Simulation summary

[HSE06-D3//r2SCAN+rVV10] AlEt3 adsorbed on α-cristobalite SiO2(101) with 4.9 Si-CH3 per nm², coverage 0.61 per nm², intact (remark: not checked against measurements; counts from the monomer, though the vapour can be largely dimers): adsorption energy (negative if bound) = -0.68 eV